First-principles data

Task: estimate the r2SCAN+rVV10 result for monoclinic Cd3PI3 [Pm, monoclinic].
Answer: ΔE_f -0.50 eV/atom

Q: What does r2SCAN+rVV10 give for cubic K2SnI6 [Fm-3m, cubic]?
A: The net spin moment is 0.00 Bohr magnetons per atom.

In experiments on Li4SnS4 (orthorhombic, Pnma), the density is 2.6 g/cm³ (100 K, X-ray density).
Task: estimate the r²SCAN result for tetragonal lithium orthothiostannate [I41/a, tetragonal].
Answer: ρ_calc 2.63 g/cc, ΔE vs. competing phases 73 meV per atom and cohesive energy 3.51 eV/atom

Task: estimate the r²SCAN result for orthorhombic Li3Cu5GaGe3 [Imm2, orthorhombic].
Answer: ρ_calc 6.65 g/cc, ΔE vs. competing phases 103 meV per atom, cohesive energy 3.34 eV/atom and density of states at the Fermi energy 0.19 per eV per atom

Q: What does a fit to the RPA's screening (on r2SCAN's bands) give for trigonal BaSn2As2 [P-3m1, trigonal]?
A: The range-separation parameter is 1.15 Å⁻¹.

Q: What does r2SCAN+U give for NiFeF6 [P4/mmm]?
A: The atomic volume is 13.6 Å³ per atom.

Task: estimate the r²SCAN result for tetragonal SmMg3Rh2Hg2 [P4/mmm, tetragonal].
Answer: ρ_calc 9.08 g/cc and density of states at the Fermi energy 0.35 per eV per atom

Q: What does r²SCAN give for orthorhombic ScHfTi [Pmmn, orthorhombic]?
A: The ρ_calc is 7.06 g/cc, the cohesive energy is 4.98 eV/atom and the density of states at the Fermi energy is 0.84 per eV per atom.